First-principles data

[r²SCAN+rVV10 shifted to the HSE06 gap] BiPdScSe3 (No. 11): refractive index at 589 nm (at 6° from a) = 3.94, refractive index at 589 nm (nearly perpendicular to the ab plane) = 5.03, refractive index at 589 nm (along b) = 5.24
[r²SCAN] Y5Pd2Al4 (No. 55) (remark: metallic, and in good metals electrons carry most of the heat): bulk over shear modulus = 1.86, longitudinal sound speed = 5.03 km/s, transverse sound speed = 2.81 km/s, mean sound speed = 3.13 km/s, Debye temperature = 330 K, minimum lattice thermal conductivity = 0.74 W/(m K)